Computed values

According to r2SCAN+rVV10, the band of the O-H stretch of hydrogen-bonded OH bonded to Ga and In (one mode per cell) at the reacting site before the step O-H* + O-AlMe2* → (O)2AlMe* + CH4 (earlier: AlMe3 monomer binds at O-H and loses Me as CH4) on a-InGaZnO4 surface at a coverage of 6.9 OH/nm² (simulation cell of 1.2 nm²) (remark: not checked against measurements; one small patch, and a learned potential made the glass; noisy force constants) has a surface-normal component of the infrared intensity per cell of 9.6 km/mol.